| Crystal | Case | Method | Remark | Result |
|---|---|---|---|---|
| F interstitial in 2:2:1 (In:Ga:Zn) amorphous In-Ga-Zn oxide | - | HSE06 | a learned potential made the glass; not checked against measurements; a lower hop is often missed; one hop doesn't show how mobile it is | standard deviation across sites of the lowest single-hop activation energy of F, charge -1 0.48 eV |
| HfO2 | recoiling Hf atom, monoclinic baddeleyite structure, axes a < b < c, β = 99°, bonded to 7 O, 192-atom cell at 0 K, kicked along [-0.6 -0.44 1], 25° from pointing at a bonded neighbour, on a line that passes 0.9 Å from the O atom 2.0 Å ahead | r²SCAN molecular dynamics | not checked against measurements | stored energy E_stored of the relaxed displacement damage from a primary knock-on atom of 17.2 eV 2.85 eV; stored energy E_stored of the relaxed displacement damage from a primary knock-on atom of 35.7 eV 2.84 eV; stored energy E_stored of the relaxed displacement damage from a primary knock-on atom of 42.8 eV 2.84 eV |